[r²SCAN] Ba2PO3N (space group Pnma, orthorhombic): 1D u_rms(Ba) at 0 K = 0.038 Å, 1D u_rms(P) at 0 K = 0.041 Å, 1D u_rms(O) at 0 K = 0.065 Å, 1D u_rms(N) at 0 K = 0.061 Å
[r2SCAN+rVV10] Cs2SeBr4Cl2 (space group I4/mmm): 1D u_rms(Cs) at 0 K = 0.051 Å, 1D u_rms(Se) at 0 K = 0.044 Å, 1D u_rms(Br) at 0 K = 0.054 Å, 1D u_rms(Cl) at 0 K = 0.066 Å
[r²SCAN] CsBe4(BO3)3 (space group Pnma, orthorhombic): 1D u_rms(Cs) at 0 K = 0.045 Å, 1D u_rms(Be) at 0 K = 0.058 Å, 1D u_rms(B) at 0 K = 0.051 Å, 1D u_rms(O) at 0 K = 0.055 Å
[r²SCAN] Sc4S3 (space group Cmmm, orthorhombic): 1D u_rms(Sc) at 0 K = 0.048 Å, 1D u_rms(S) at 0 K = 0.047 Å
[r²SCAN] Sr(N3)2 (space group Fddd, orthorhombic): 1D u_rms(Sr) at 0 K = 0.043 Å, 1D u_rms(N) at 0 K = 0.071 Å
[r2SCAN+rVV10] Ba3AlS4Cl (space group Pnma, orthorhombic): 1D u_rms(Ba) at 0 K = 0.041 Å, 1D u_rms(Al) at 0 K = 0.049 Å, 1D u_rms(S) at 0 K = 0.058 Å, 1D u_rms(Cl) at 0 K = 0.064 Å
[r²SCAN] Ti4GeC3 (space group P63/mmc, hexagonal): 1D u_rms(Ti) at 0 K = 0.036 Å, 1D u_rms(Ge) at 0 K = 0.043 Å, 1D u_rms(C) at 0 K = 0.050 Å
[r2SCAN+U] BaNd2NiO5 (space group Immm, orthorhombic): 1D u_rms(Ba) at 0 K = 0.043 Å, 1D u_rms(Nd) at 0 K = 0.030 Å, 1D u_rms(Ni) at 0 K = 0.042 Å, 1D u_rms(O) at 0 K = 0.061 Å
[r²SCAN] ZrPtGe (space group F-43m, cubic): 1D u_rms(Zr) at 0 K = 0.033 Å, 1D u_rms(Pt) at 0 K = 0.029 Å, 1D u_rms(Ge) at 0 K = 0.038 Å
[r²SCAN] Al2SnO4 (space group Ama2, orthorhombic): 1D u_rms(Al) at 0 K = 0.045 Å, 1D u_rms(Sn) at 0 K = 0.039 Å, 1D u_rms(O) at 0 K = 0.059 Å
[r²SCAN] Nb5Ga4 (space group P63/mcm): 1D u_rms(Nb) at 0 K = 0.035 Å, 1D u_rms(Ga) at 0 K = 0.039 Å
[r2SCAN+U] Mg2NbMoO6 (space group R3): 1D u_rms(Mg) at 0 K = 0.051 Å, 1D u_rms(Nb) at 0 K = 0.031 Å, 1D u_rms(Mo) at 0 K = 0.031 Å, 1D u_rms(O) at 0 K = 0.054 Å
[r2SCAN+U] Sr2Mn2O5 (space group Pbam, orthorhombic): 1D u_rms(Sr) at 0 K = 0.039 Å, 1D u_rms(Mn) at 0 K = 0.036 Å, 1D u_rms(O) at 0 K = 0.058 Å
[r²SCAN] LaBiO4 (space group C2/c, monoclinic): 1D u_rms(La) at 0 K = 0.032 Å, 1D u_rms(Bi) at 0 K = 0.028 Å, 1D u_rms(O) at 0 K = 0.059 Å
[r²SCAN] Nd2MgCu2 (space group P4/mbm, tetragonal): 1D u_rms(Nd) at 0 K = 0.041 Å, 1D u_rms(Mg) at 0 K = 0.066 Å, 1D u_rms(Cu) at 0 K = 0.051 Å
[r²SCAN] CaF2 (space group P42/mnm, tetragonal): 1D u_rms(Ca) at 0 K = 0.050 Å, 1D u_rms(F) at 0 K = 0.071 Å
[r²SCAN] LaNiBi (space group F-43m, cubic): 1D u_rms(La) at 0 K = 0.034 Å, 1D u_rms(Ni) at 0 K = 0.054 Å, 1D u_rms(Bi) at 0 K = 0.032 Å
[r²SCAN] Ag6ZnF12 (space group R-3): 1D u_rms(Ag) at 0 K = 0.044 Å, 1D u_rms(Zn) at 0 K = 0.042 Å, 1D u_rms(F) at 0 K = 0.073 Å
[r²SCAN] vysotskite (PdS) (space group P42/m): 1D u_rms(Pd) at 0 K = 0.036 Å, 1D u_rms(S) at 0 K = 0.045 Å
[r²SCAN] La3InO6 (space group Cmc21, orthorhombic): 1D u_rms(La) at 0 K = 0.033 Å, 1D u_rms(In) at 0 K = 0.036 Å, 1D u_rms(O) at 0 K = 0.060 Å
[r²SCAN] Sc2CO (space group R-3m, rhombohedral): 1D u_rms(Sc) at 0 K = 0.040 Å, 1D u_rms(C) at 0 K = 0.053 Å, 1D u_rms(O) at 0 K = 0.057 Å
[r²SCAN] Ca4HoO(BO3)3 (space group Cm, monoclinic): 1D u_rms(Ca) at 0 K = 0.049 Å, 1D u_rms(Ho) at 0 K = 0.033 Å, 1D u_rms(B) at 0 K = 0.053 Å, 1D u_rms(O) at 0 K = 0.061 Å
[r²SCAN] type-II clathrate Si: 1D u_rms(Si) at 0 K = 0.049 Å
[r2SCAN+U] Mg14CoMnO16 (space group P4/mmm, tetragonal): 1D u_rms(Mg) at 0 K = 0.047 Å, 1D u_rms(Co) at 0 K = 0.038 Å, 1D u_rms(Mn) at 0 K = 0.039 Å, 1D u_rms(O) at 0 K = 0.051 Å
[r2SCAN+rVV10] paralaurionite (Pb(OH)Cl): 1D u_rms(Pb) at 0 K = 0.039 Å, 1D u_rms(O) at 0 K = 0.065 Å, 1D u_rms(H) at 0 K = 0.151 Å, 1D u_rms(Cl) at 0 K = 0.067 Å
[r2SCAN+U] Zn3CoO4 (space group Pmn21, orthorhombic): 1D u_rms(Zn) at 0 K = 0.043 Å, 1D u_rms(Co) at 0 K = 0.043 Å, 1D u_rms(O) at 0 K = 0.054 Å
[r²SCAN] Ca2Ti7O16 (space group R-3, rhombohedral): 1D u_rms(Ca) at 0 K = 0.046 Å, 1D u_rms(Ti) at 0 K = 0.040 Å, 1D u_rms(O) at 0 K = 0.054 Å
[r2SCAN+U] Be3Mn4Si3O12Se (space group P-43n, cubic): 1D u_rms(Be) at 0 K = 0.058 Å, 1D u_rms(Mn) at 0 K = 0.045 Å, 1D u_rms(Si) at 0 K = 0.041 Å, 1D u_rms(O) at 0 K = 0.056 Å, 1D u_rms(Se) at 0 K = 0.043 Å
[r²SCAN] Sc2OSe2 (space group C2/m, monoclinic): 1D u_rms(Sc) at 0 K = 0.046 Å, 1D u_rms(O) at 0 K = 0.059 Å, 1D u_rms(Se) at 0 K = 0.042 Å
[r2SCAN+rVV10] defect chalcopyrite MgGa2Se4: 1D u_rms(Mg) at 0 K = 0.060 Å, 1D u_rms(Ga) at 0 K = 0.045 Å, 1D u_rms(Se) at 0 K = 0.045 Å
[r²SCAN] La2IrIn8 (space group P4/mmm, tetragonal): 1D u_rms(La) at 0 K = 0.034 Å, 1D u_rms(Ir) at 0 K = 0.032 Å, 1D u_rms(In) at 0 K = 0.042 Å
[r²SCAN] Cu2MgGeSe4 (space group I-42m, tetragonal): 1D u_rms(Cu) at 0 K = 0.054 Å, 1D u_rms(Mg) at 0 K = 0.062 Å, 1D u_rms(Ge) at 0 K = 0.042 Å, 1D u_rms(Se) at 0 K = 0.044 Å